Simulation summary

Task: estimate the a mean-field microkinetic model on RPBE//rev-vdW-DF2 (worse than guessing on published processes) result for thermal atomic layer deposition of ruthenium on Ru(0001) using sequential pulses of bis(ethylcyclopentadienyl)ruthenium, O3 and H2 (doses: 10 Pa for 2 s then 100 Pa for 10 s then 100 Pa for 10 s, with 5 s purges) (remark: this model missed its lab check; the model has no sink for the precursor's carbon, so any that stays limits growth; etching; that may be false, as this functional puts deposition too far uphill; etching may be this functional's error).
Answer: net growth per cycle of ruthenium at a deposition temperature of 400 °C -1.1 atoms/nm²